## gas-phase dissociative electron attachment e⁻ + BCl2(OiPr) → BCl(OiPr)⁻ (as loosely held pieces) + Cl
r²SCAN-D4//ωB97X-D3(BJ) results
remark: not checked against measurements
thermodynamic threshold (T = 0 K): 4.18 eV

## process CF3CH2CH3(g) + e⁻ → CH3CH2CF2(g) + F⁺(g) + 2e⁻, parent molecule: 1,1,1-trifluoropropane
ωB97M-V//ωB97X-D3(BJ) results
thermodynamic threshold (T = 0 K): 22.92 eV

## Hf(GeH3)Cl2⁻ + Cl dissociation channel of electron attachment to an isolated Hf(GeH3)Cl3 molecule
PBE0-D3(BJ)//ωB97X-D3(BJ) results
remark: not checked against measurements; a ground state's spin is unsure
thermodynamic threshold (T = 0 K): 3.99 eV

## polar dissociation of an isolated GaFBr2 molecule to GaBr2⁺ and F⁻ by electron impact
r²SCAN-D4//ωB97X-D3(BJ) results
remark: not checked against measurements
thermodynamic threshold (T = 0 K): 9.70 eV

## CCl2I⁻ + F dissociation channel of electron attachment to an isolated CFCl2I molecule
CCSD(T)//ωB97X-D3(BJ) results
remark: not checked against measurements
thermodynamic threshold (T = 0 K): 2.16 eV

## gas-phase ion-pair formation e⁻ + RhCp(CO)(PH3) → RhCp(CO)⁻ + PH3⁺ + e⁻
r²SCAN-D4//ωB97X-D3(BJ) results
remark: not checked against measurements
thermodynamic threshold (T = 0 K): 10.17 eV

## the gas-phase dissociative electron attachment e⁻ + NiCl2(AsH3) → NiCl2⁻ + AsH3
B2GP-PLYP-D3(BJ)//ωB97X-D3(BJ) results
remark: not checked against measurements
thermodynamic threshold (T = 0 K): -2.73 eV

## the gas-phase ion-pair formation e⁻ + Ni(CO)(PMe3) → Ni(PMe3)⁻ (as loosely held pieces) + CO⁺ + e⁻
B2GP-PLYP-D3(BJ)//ωB97X-D3(BJ) results
remark: not checked against measurements; the double hybrid and the other functionals disagree
thermodynamic threshold (T = 0 K): 17.75 eV

## the gas-phase dissociative electron attachment e⁻ + SiCl3(OAc) → SiCl2(OAc) + Cl⁻
r²SCAN-D4//ωB97X-D3(BJ) results
remark: not checked against measurements
thermodynamic threshold (T = 0 K): 1.05 eV

## dissociative electron ionisation of an isolated CH2CN molecule into CH2C⁺, atomic nitrogen and 2 outgoing electrons, parent molecule: cyanomethyl radical
r²SCAN-D4//ωB97X-D3(BJ) results
remark: not checked against measurements
thermodynamic threshold (T = 0 K): 17.80 eV

## SH⁻ + Ti(SH)3 fragmentation channel in DEA to gaseous Ti(SH)4
B2GP-PLYP-D3(BJ)//ωB97X-D3(BJ) results
remark: not checked against measurements
thermodynamic threshold (T = 0 K): 1.18 eV

## gas-phase dissociative electron attachment e⁻ + HfF(NMe2) → Hf(NMe2) + F⁻
B2GP-PLYP-D3(BJ)//ωB97X-D3(BJ) results
remark: not checked against measurements
thermodynamic threshold (T = 0 K): 3.51 eV

## gas-phase dissociative electron attachment e⁻ + GeHMe2Cl → GeHMe2 + Cl⁻
ωB97M-V//ωB97X-D3(BJ) results
remark: not checked against measurements
thermodynamic threshold (T = 0 K): 0.80 eV

## gas-phase ion-pair formation e⁻ + BCl2(StBu) → BCl(StBu)⁺ + Cl⁻ + e⁻
r²SCAN-D4//ωB97X-D3(BJ) results
remark: not checked against measurements
thermodynamic threshold (T = 0 K): 7.75 eV

## gas-phase dissociative ionization e⁻ + SiEtF3 → SiF3⁺ + C2H5 + 2 e⁻
r²SCAN-D4//ωB97X-D3(BJ) results
remark: not checked against measurements
thermodynamic threshold (T = 0 K): 13.07 eV

## I⁻ formation via the gas-phase ion-pair process GeI + e → I⁻ + Ge⁺ + e
CCSD(T)//ωB97X-D3(BJ) results
remark: not checked against measurements
thermodynamic threshold (T = 0 K): 7.63 eV

## gas-phase dissociative ionization e⁻ + Ru(Me-amd)2(CO) → Ru(Me-amd)(CO)⁺ + Me-amd + 2 e⁻, Me-amd: N,N'-dimethylacetamidinato
r²SCAN-D4//ωB97X-D3(BJ) results
remark: not checked against measurements
thermodynamic threshold (T = 0 K): 9.97 eV

## gas-phase dissociative electron attachment e⁻ + GaMe2(nPr) → GaMe2 + nPr⁻
PBE0-D3(BJ)//ωB97X-D3(BJ) results
remark: not checked against measurements
thermodynamic threshold (T = 0 K): 3.11 eV

## gas-phase ion-pair formation e⁻ + AlMe3(SMe2) → AlMe2(SMe2)⁺ + CH3⁻ + e⁻
r²SCAN-D4//ωB97X-D3(BJ) results
remark: not checked against measurements
thermodynamic threshold (T = 0 K): 8.43 eV

## the gas-phase dissociative ionization e⁻ + SnClBr3 → SnClBr2 + Br⁺ + 2 e⁻
ωB97M-V//ωB97X-D3(BJ) results
remark: not checked against measurements
thermodynamic threshold (T = 0 K): 14.61 eV

## gas-phase dissociative ionization e⁻ + BCl3(NCMe) → BCl2(NCMe) + Cl⁺ + 2 e⁻, NCMe: acetonitrile
PBE0-D3(BJ)//ωB97X-D3(BJ) results
remark: not checked against measurements
thermodynamic threshold (T = 0 K): 16.46 eV

## gas-phase dissociative ionization e⁻ + Ti(vinyl)Cl3 → Ti(vinyl)Cl2⁺ + Cl + 2 e⁻
B2GP-PLYP-D3(BJ)//ωB97X-D3(BJ) results
remark: not checked against measurements
thermodynamic threshold (T = 0 K): 11.87 eV

## dissociative attachment process e + CF3OCF=CF2 → F⁻ + CF3OCFCF in the gas phase, parent molecule: perfluoro(methyl vinyl ether)
ωB97M-V//ωB97X-D3(BJ) results
remark: not checked against measurements
thermodynamic threshold (T = 0 K): 2.20 eV

## dissociative electron capture by gaseous ZrCl2(OH) to give ZrCl(OH) + Cl⁻
PBE0-D3(BJ)//ωB97X-D3(BJ) results
remark: not checked against measurements; a ground state's spin is unsure
thermodynamic threshold (T = 0 K): 1.78 eV

## process SnF2(NH2)2(g) + e⁻ → SnF(NH2)2(g) + F⁺(g) + 2e⁻
ωB97M-V//ωB97X-D3(BJ) results
remark: not checked against measurements
thermodynamic threshold (T = 0 K): 22.31 eV

## the gas-phase dissociative electron attachment e⁻ + Si(allyl)Me3 → SiMe3 + allyl⁻
ωB97M-V//ωB97X-D3(BJ) results
remark: not checked against measurements
thermodynamic threshold (T = 0 K): 2.86 eV

## gas-phase dissociative ionization e⁻ + CH3C≡CH → C2H + CH3⁺ + 2 e⁻, parent molecule: propyne
PBE0-D3(BJ)//ωB97X-D3(BJ) results
thermodynamic threshold (T = 0 K): 15.47 eV

## gas-phase ion-pair formation e⁻ + Sc(SiMe3)Cl2 → Sc(SiMe3)Cl⁺ (rearranged) + Cl⁻ + e⁻
PBE0-D3(BJ)//ωB97X-D3(BJ) results
remark: not checked against measurements
thermodynamic threshold (T = 0 K): 7.49 eV

## the gas-phase dissociative ionization e⁻ + Si(OMe)3(StBu) → Si(OMe)3 + StBu⁺ (rearranged) + 2 e⁻
ωB97M-V//ωB97X-D3(BJ) results
remark: not checked against measurements
thermodynamic threshold (T = 0 K): 10.46 eV

## OH⁻ + SnCl2(OH) fragmentation channel in DEA to gaseous SnCl2(OH)2
PBE0-D3(BJ)//ωB97X-D3(BJ) results
remark: not checked against measurements
thermodynamic threshold (T = 0 K): 1.91 eV

## WF2Cl⁻ + Cl dissociation channel of electron attachment to an isolated WF2Cl2 molecule
CCSD(T)//ωB97X-D3(BJ) results
remark: not checked against measurements
thermodynamic threshold (T = 0 K): 2.22 eV

## the gas-phase ion-pair formation e⁻ + Hf(NMe2)3(OMe) → Hf(NMe2)3⁺ + OCH3⁻ + e⁻
PBE0-D3(BJ)//ωB97X-D3(BJ) results
remark: not checked against measurements
thermodynamic threshold (T = 0 K): 8.91 eV